DFT results

Task: estimate the PBEsol+D3(BJ) result for rock salt NaBr (space group Fm-3m) ((111) plane strained biaxially by +1%).
Answer: energy relative to the unstrained cell 0.470 meV/atom and mean in-plane stress, positive in tension 0.370 GPa

Q: What does PBEsol give for Be (space group P6_3/mmc) (uniaxial [0001] strain of -2.4%) (remark: doubtful)?
A: The energy relative to the unstrained cell is 5.666 meV/atom.

Task: estimate the PBEsol result for C2 Hf1 Si1 (space group P-4m2) (+1.5% biaxial strain in (001), no Poisson relaxation).
Answer: energy relative to the unstrained cell 6.648 meV/atom and mean in-plane stress, positive in tension 5.472 GPa

Q: What does PBE give for Ge3 Si1 (space group P-4m2) ((001) plane strained biaxially by -1.5%)?
A: The energy relative to the unstrained cell is 4.383 meV/atom and the mean in-plane stress, positive in tension is -2.085 GPa.

Q: What does MACE-MPA-0 (machine-learned potential) give for Be1 S2 Zn1 (space group P-4m2) (uniaxial [001] strain of -1.2%)?
A: The energy relative to the unstrained cell is 0.579 meV/atom and the uniaxial stress, positive in tension is -0.890 GPa.

Q: What does PBEsol give for AlBN2 (space group R3m) (+3% biaxial strain in the (0001) plane, other dimensions held)?
A: The energy relative to the unstrained cell is 26.37 meV/atom and the mean in-plane stress, positive in tension is 16.30 GPa.

Task: estimate the PET-OMat-S (machine-learned potential) result for Cu3 Pt1 (space group Pm-3m) (uniaxial [001] strain of +2.4%).
Answer: energy relative to the unstrained cell 2.424 meV/atom and uniaxial stress, positive in tension 2.551 GPa

Q: What does Stillinger-Weber (force field) give for cubic ZnS ((001) plane strained biaxially by -3%)?
A: The energy relative to the unstrained cell is 13.10 meV/atom and the mean in-plane stress, positive in tension is -4.125 GPa.

Q: What does GFN1-xTB (tight binding) give for zinc-blende BP (space group F-43m) (-1.5% uniaxial strain along [110], other dimensions held)?
A: The energy relative to the unstrained cell is 3.077 meV/atom and the uniaxial stress, positive in tension is -5.601 GPa.

Q: What does GFN1-xTB (tight binding) give for rutile RuO2 ((001) plane strained biaxially by -1.5%)?
A: The energy relative to the unstrained cell is 4.054 meV/atom and the mean in-plane stress, positive in tension is -4.769 GPa.

Task: estimate the LDA result for zinc blende AlP ((110) plane strained biaxially by -0.8%).
Answer: energy relative to the unstrained cell 1.470 meV/atom and mean in-plane stress, positive in tension -1.480 GPa

Q: What does PET-OMat-S+D3(BJ) (machine-learned potential) give for cubic BaF2 (space group Fm-3m) (-2.4% uniaxial strain along [001])?
A: The energy relative to the unstrained cell is 2.460 meV/atom and the uniaxial stress, positive in tension is -1.602 GPa.